Computed values

| formula | case | theory | remark | net spin on the atom (in its Voronoi cell) [electrons] |
|---|---|---|---|---|
| baddeleyite-type HfO2 | S–Sn complex (S_O–Sn_Hf), charge +1, spin 1/2, on the O site with 3 Hf at a mean 2.08 Å, about C1 symmetry, nucleus: Sn with 5 O at 2.01 to 2.22 Å and 1 S at 2.33 Å, part of the defect, 2.33 Å from the atom with the most spin | r2SCAN on HSE06 geometries | this charge is never the stable one | 0.001 |